Calculated properties

When MoAl4 (Cm) is measured, the density is 4.287 g/cm³ (X-ray). MoAl4 in Cm was studied in DFT-r2SCAN, where its density equals 4.28 g cm⁻³, its decomposition energy (negative if stable) equals 44 meV per atom, its cohesive energy E$_{c}$ equals 4.26 eV per atom and its DOS at E$_{F}$ equals 0.37 per eV per atom.